Simulation summary

1. Zr7TiN8 in P4/mmm: r²SCAN unit-cell edge length a 6.433 angstrom, c-axis length 4.554 angstrom
2. Cd4Zn4S5Te3 in P3m1, Br substituting for S (site 5 of 5), 1 in 15: HSE06 (remark: doubtful: it includes the strain energy of another functional's geometry) energy of substitution 0.9 eV
3. ScMnFe4 in F-43m, Al substituting for Fe, 1 in 16: PBEsol energy of substitution -0.4 eV
4. K3WS4 in I-43m, (001) surface, 19.0 Å film: TASK work function Φ 2.7 eV
5. (010) CuScCaSe3 surface in P2_1/m, no. 11, 7.7 Å film: HISS (remark: doubtful: it includes the strain energy of another functional's geometry) surface energy γ 0.7 J m-2
6. Ca4RhAg3 in R-3m, neutral Ca vacancy (next to 5 Ag, 6 Ca and 3 Rh), 32-atom cell: r²SCAN average outward movement of the atoms coordinating the defect site -0.332 angstrom, max. displacement of host atoms 3.138 angstrom
7. Cu2AgSbTe4 in I-42m, no. 121: PBEsol average DOS within approximately ±0.4 eV of the Fermi level 0.362 states/eV per atom
8. Pd6CrMg in P4/mmm, no. 123, neutral hydrogen in an interstitial position, 32-atom cell: optPBE-vdW average DOS within approximately ±0.4 eV of the Fermi level 0.948 states/eV per atom, total magnetic moment per cell 0.001 μB, largest atomic spin magnetic moment 2.988 μB
9. SnNb5 in Cmmm, no. 65: HSE03 average DOS within approximately ±0.2 eV of the Fermi level 0.680 states/eV per atom
10. Pd4Hf3Mg in P4/mmm, no. 123, neutral hafnium-site vacancy (site 3 of 3), 32-atom cell: r²SCAN+SOC average DOS within approximately ±0.4 eV of the Fermi level 0.638 states/eV per atom
11. In8Cu4Ca in C2/m, no. 12, neutral indium-site vacancy (site 2 of 4), 26-atom cell: r²SCAN average outward movement of the atoms coordinating the defect site -0.063 angstrom, max. displacement of host atoms 0.388 angstrom
12. La6Co2N in C2/m, (110) surface, 11.2 Å film: HSE06 average DOS within approximately ±0.2 eV of the Fermi level 0.732 states/eV per atom